{"formula": "BeAu2SiTe4", "sg": "No. 82", "xc": "revPBE0", "computed band gap [eV]": 1.65}
{"formula": "BaSr3Ni4Si4", "sg": "No. 107", "case": "biaxial ε∥ = +0.75%, (100) plane", "xc": "PET-OMAD-S (machine-learned potential)", "remark": "without LO-TO splitting", "highest-frequency Γ mode without LO–TO splitting [cm-1]": 359}
{"formula": "FrRuCl6", "sg": "R-3", "xc": "HSE12", "remark": "not the ground state", "computed band gap [eV]": 2.27}
{"formula": "InGa3TeSe3", "sg": "Cm", "xc": "rVV10", "G_VRH [GPa]": 14.91, "E_Hill [GPa]": 37.89, "ν_VRH": 0.271}
{"formula": "Al2BAs3", "sg": "No. 156", "xc": "MACE-MPA-0 (machine-learned potential)", "volume [Å3/atom]": 20.5}
{"formula": "KSbTe2", "sg": "No. 166", "xc": "DFT (PBEsol)", "remark": "doubtful", "static k value": 35.7}
{"formula": "Pt7Ni2", "sg": "No. 162", "case": "biaxial ε∥ = +2.4%, (11-20) plane", "xc": "HSE12s", "remark": "doubtful", "volume [Å3/atom]": 15.1}
{"formula": "CaCuGe", "sg": "P-6m2", "case": "on the lattice of SrCuGe", "xc": "WC", "density of electronic states g(E) within roughly 0.2 eV on either side of the Fermi level [states/eV per atom]": 0.533, "mean Fermi velocity ⟨vF⟩ [10⁵ m/s]": 5.701}